Computed values

marcasite-type copper diselenide (001) on top of hexagonal gallium nitride (10-10), coincidence cell 2 was studied in r²SCAN+rVV10, where its shortest nearest-neighbour distance across the interface equals 1.95 Å and its interface dipole Δ equals 0.577 eV.
Within r²SCAN+rVV10, Fm-3m TaC(100) on F-43m ZnSe(110) is found to have a shortest nearest-neighbour distance across the interface of 2.38 Å and an interface dipole Δ of -0.959 eV.